Simulation summary

* In(110) [I4/mmm] on HfO$_{2}$(010) [Pbca], coincidence cell 2: r2SCAN+rVV10 (remark: this method failed a lab check: work of separation) work of separation W$_{sep}$ 0.758 J m⁻²